DFT results

formula & system & functional & remark & energy required for removal at the least strongly held site found, any ligands being taken from the surface [eV] \\
\hline
H-adsorbed ZrN(100) (θ = 19.1 H/nm², initially adsorbate-free surface) & removal of one surface atom as ZrH(g), 0.84 nm² cell & r2SCAN+rVV10 & not checked against measurements; a rebuilt layer, which a real surface needn't reach; an upper bound & 8.86 \\
HBr/anatase-TiO$_{2}$(001) (coverage 3.1 nm⁻², clean starting surface) & removal of one surface atom as H2O(g), 1.28 nm² cell & RPBE//r2SCAN+rVV10 & not checked against measurements; a rebuilt layer, which a real surface needn't reach; an upper bound; the starting surface has a lower form & 0.36 \\
initially bare Rh(100), after adsorbing 0.9 I per nm² & removal of one surface atom as Rh(g), 1.15 nm² cell & RPBE//r2SCAN+rVV10 & not checked against measurements; an upper bound & 5.48 \\
rearranged form of hydroxylated tetragonal SrTiO3(001), SrO-ended, with OH that bridge two Sr and lattice OH, after replacing 1.7 OH per nm² by Cl & removal of one surface atom as SrCl2(g), 1.21 nm² cell & HSE06//r2SCAN+rVV10 & not checked against measurements; an upper bound & 3.96 \\
initially bare InP(110), after adsorbing 12.2 Br per nm² & removal of one surface atom as InBr2(g), 1.47 nm² cell & RPBE//r2SCAN+rVV10 & not checked against measurements; a rebuilt layer, which a real surface needn't reach; an upper bound & 1.63 \\
H-adsorbed GaAs(110) (θ = 17.7 H/nm², initially adsorbate-free surface) & removal of one surface atom as GaH2(g), 1.35 nm² cell & rev-vdW-DF2//r2SCAN+rVV10 & not checked against measurements; a rebuilt layer, which a real surface needn't reach; an upper bound & 3.46 \\
surface-hydroxylated m-ZrO$_{2}$(001) having 7.5 bridging hydroxyls (OH) per nm² and then taking up 5.6 HF/nm² & removal of one surface atom as H2O(g), 1.07 nm² cell & HSE06//r2SCAN+rVV10 & not checked against measurements; a lower structure may exist; a rebuilt layer, which a real surface needn't reach; an upper bound & 0.68 \\
α-quartz SiO2(0001) with 9.7 F per nm², after replacing 1.4 O per nm² by 2 F each & removal of one surface atom as SiF4(g), 1.44 nm² cell & rev-vdW-DF2//r2SCAN+rVV10 & not checked against measurements; an upper bound & 1.69 \\